Calculated properties

silica [P6322, #182], substitutional zinc impurity at the silicon site (ZnSi), 1/12 substitution / r²SCAN+D3(BJ)-ATM / substitution energy 9.77 eV
Sc2GeSe4 [I41/amd, #141], substitutional bismuth impurity at the germanium site (BiGe), 1/4 substitution / PBEsol / substitution energy 0.64 eV
ZrOTe [P4/nmm, #129], substitutional selenium impurity at the tellurium site (SeTe), 1/8 substitution / r2SCAN (remark: doubtful: it includes the strain energy of another functional's geometry) / substitution energy -0.76 eV
AlZnSiN3 [P1, #1], substitutional lead impurity at the aluminum site (PbAl), 1/6 substitution / MACE-MPA-0 (machine-learned potential) / substitution energy 6.06 eV